CuAuPt4 (P4/mmm, no. 123) by GGA-PBEsol → C33 282.1 GPa, C44 71.96 GPa, free-carrier plasma energy averaged over all directions 6.210 eV, ħω_p,ab 6.660 eV, Drude ħω_p (c-axis component) 5.193 eV, orientationally averaged ρλ figure of merit 6.044 10⁻¹⁶ Ω m²
AgSbF6 (R-3, no. 148) by GGA-PBEsol → C33 13.93 GPa, C44 8.82 GPa, Poisson's ratio from the Hill-averaged bulk and shear moduli 0.140, longitudinal wave speed c_L in a polycrystal 1.590 km/s, transverse sound velocity v_t of the polycrystalline aggregate 1.028 km/s, Debye temperature from elastic wave velocities 128.9 K
LiNaSe (P4/nmm, no. 129) by LDA → C33 62.20 GPa, C44 22.06 GPa, Poisson's ratio from the Hill-averaged bulk and shear moduli 0.240, longitudinal wave speed c_L in a polycrystal 4.519 km/s, transverse sound velocity v_t of the polycrystalline aggregate 2.644 km/s, Debye temperature from elastic wave velocities 328.5 K
NbLiNa2S4 (P-42m, no. 111) by GGA-PBEsol → C33 25.31 GPa, C44 2.13 GPa, Poisson's ratio from the Hill-averaged bulk and shear moduli 0.301, longitudinal wave speed c_L in a polycrystal 3.118 km/s, transverse sound velocity v_t of the polycrystalline aggregate 1.662 km/s, Debye temperature from elastic wave velocities 168.2 K
TiSiO4 (I-4m2, no. 119) by GGA-PBEsol → C33 309.9 GPa, C44 87.40 GPa, Poisson's ratio from the Hill-averaged bulk and shear moduli 0.311, longitudinal wave speed c_L in a polycrystal 9.446 km/s, transverse sound velocity v_t of the polycrystalline aggregate 4.948 km/s, Debye temperature from elastic wave velocities 764.0 K
Al3InSc2N6 (P-3m1, no. 164) by HSE → C33 534.4 GPa, C44 143.2 GPa, Poisson's ratio from the Hill-averaged bulk and shear moduli 0.229, longitudinal wave speed c_L in a polycrystal 9.344 km/s, transverse sound velocity v_t of the polycrystalline aggregate 5.543 km/s, Debye temperature from elastic wave velocities 849.1 K
AlInBAs3 (P3m1, no. 156) by GGA-PBEsol → C33 180.8 GPa, C44 32.64 GPa, Poisson's ratio from the Hill-averaged bulk and shear moduli 0.287, estimated Vickers hardness (empirical correlation) 5.474 GPa, longitudinal wave speed c_L in a polycrystal 4.982 km/s, transverse sound velocity v_t of the polycrystalline aggregate 2.722 km/s
Sr2OTe (P4/nmm, no. 129) by GGA-PBEsol → C33 90.85 GPa, C44 16.04 GPa, Poisson's ratio from the Hill-averaged bulk and shear moduli 0.329